DFT results

compound  symmetry  system  theory  result  lab value
Li2MgZrO4  #119  -  r2SCAN  density 4.06 g/cm³; cohesive energy 5.68 eV/atom  -
Zr5Pt3O  #193  -  r2SCAN  density 11.18 g/cm³; energy above competing phases 1 meV/atom; cohesive energy 6.84 eV/atom; states at Fermi level 0.73 per eV per atom  -
Cs2Mn3S4  #72  -  PBE  density 3.98 g/cm³; energy above competing phases -95 meV/atom; cohesive energy 3.77 eV/atom  density 3.83 g/cm³ (orthorhombic, single crystal, pycnometry)
LaPt3  #194  -  r2SCAN  density 15.73 g/cm³; energy above competing phases 187 meV/atom; cohesive energy 6.08 eV/atom; states at Fermi level 0.84 per eV per atom  -
Cs4Mn3Cl12  Im-3m  -  r2SCAN+U  density 3.44 g/cm³; states at Fermi level 0.105 per eV per atom  -
Mg2Hf5O12  #2  -  r2SCAN  density 8.58 g/cm³; energy above competing phases 42 meV/atom; cohesive energy 7.23 eV/atom  -
LuTiSn  #139  -  r2SCAN  density 8.16 g/cm³; energy above competing phases 9 meV/atom; cohesive energy 4.66 eV/atom; states at Fermi level 0.51 per eV per atom  -
CuTaO3  #167  -  r2SCAN  density 8.83 g/cm³; energy above competing phases 82 meV/atom; cohesive energy 6.31 eV/atom  -
SiNHCl7  #1  -  r2SCAN+rVV10  density 1.99 g/cm³; energy above competing phases 204 meV/atom; cohesive energy 2.83 eV/atom  -
Sr2IrNbO6  #11  -  r2SCAN  density 7.30 g/cm³; energy above competing phases 31 meV/atom; cohesive energy 6.01 eV/atom  -
Zr2Nb3GaSn3  #193  -  PBE  density 8.22 g/cm³; energy above competing phases 59 meV/atom; cohesive energy 5.40 eV/atom; states at Fermi level 0.66 per eV per atom  -
Ti2TaWC4  #194  -  r2SCAN  density 10.18 g/cm³; cohesive energy 7.70 eV/atom; states at Fermi level 0.25 per eV per atom  -
Na2Bi2Al3F17  #2  spin-restricted  r2SCAN+rVV10  density 4.88 g/cm³; cohesive energy 4.72 eV/atom  -
NaMnO2  P21/c  -  r2SCAN+U+rVV10  density 4.34 g/cm³  NaMnO2 (β, Pmmn): density 4.2 g/cm³
CsAu3Se2  #164  -  PBEsol  density 8.24 g/cm³  -
manganese tetrafluoride  #2  -  HSE06  density 3.42 g/cm³  -
Bi2GeO4F2  I4/mmm  -  PBE  density 8.02 g/cm³; cohesive energy 4.20 eV/atom  -
Ba7Rh13  #164  -  r2SCAN  density 8.95 g/cm³; cohesive energy 4.34 eV/atom; states at Fermi level 0.91 per eV per atom  -
NaOsO3  Im-3  -  r2SCAN  density 7.92 g/cm³; energy above competing phases 19 meV/atom; cohesive energy 4.97 eV/atom  -
CrWCl6  P-31m  -  r2SCAN+U+rVV10  density 3.81 g/cm³; energy above competing phases 50 meV/atom  -
Tl2Hg3S4  #15  -  r2SCAN+rVV10  density 8.07 g/cm³; energy above competing phases 24 meV/atom; cohesive energy 2.42 eV/atom  -
BaAlBO4  #33  -  r2SCAN  density 4.50 g/cm³; energy above competing phases 32 meV/atom; cohesive energy 6.39 eV/atom  -
Cs4CdNi3F12  #166  -  r2SCAN+U  density 5.21 g/cm³; energy above competing phases -7 meV/atom  -
Ca2SiB2O7  #14  -  r2SCAN  density 3.29 g/cm³; energy above competing phases 32 meV/atom; cohesive energy 6.47 eV/atom  -
PaNS  P4/nmm  no spin  r2SCAN+rVV10  density 9.45 g/cm³; cohesive energy 7.08 eV/atom  -
CeYBi  #139  -  PBE  density 8.31 g/cm³; energy above competing phases -43 meV/atom; cohesive energy 4.36 eV/atom; states at Fermi level 1.61 per eV per atom  -
Y3SnBr5  #12  -  r2SCAN+rVV10  density 4.50 g/cm³; energy above competing phases 67 meV/atom; cohesive energy 4.41 eV/atom  -
Zr2V3Fe  #194  -  r2SCAN  density 6.66 g/cm³; energy above competing phases 7 meV/atom; cohesive energy 5.06 eV/atom; states at Fermi level 0.81 per eV per atom  -
Sr2OsO5  C2/c  -  r2SCAN  density 6.41 g/cm³; cohesive energy 5.46 eV/atom  -
NaNi3AlO5  P21/m  -  r2SCAN  density 5.48 g/cm³; energy above competing phases 44 meV/atom; cohesive energy 5.07 eV/atom  -
AgHgF8  #12  -  PBE  density 4.44 g/cm³; energy above competing phases 31 meV/atom; cohesive energy 2.01 eV/atom; states at Fermi level 0.66 per eV per atom  -
chalcopyrite copper indium diselenide  #122  -  r2SCAN  density 5.68 g/cm³; energy above competing phases -45 meV/atom; cohesive energy 3.40 eV/atom; states at Fermi level 0.00 per eV per atom  density 5.77 g/cm³ (chalcopyrite), cohesive energy 3.239 eV per atom (mass spectrometry)